First-principles data

crystal  case  functional  remark  result
β-Si3N4(0001) with a mixed termination of 6.0 NH and 6.0 Cl per nm²  etch step (*N)2SiCl2 + HF(g) → (*N)SiCl2F + *NH (HF breaking the Si-N back bond; once the site has reacted with 1 HCl; the site also has a dative bond to *NH2), 1.50 nm² surface cell  r2SCAN+rVV10  charges from the smooth valence density  total Bader charge of the atoms that came from the gas (at the transition state) -0.17 e
clean La2O3(0001) (hexagonal polymorph)  etch step SF4(g) → F (on 3 La) + SF3 (on 2 La and 1 O), with the surface's La-O formed (SF4 breaking its S-F bond), 1.20 nm² surface cell  r2SCAN+rVV10  charges from the smooth valence density  total Bader charge of the atoms that came from the gas (with the products adsorbed) -0.34 e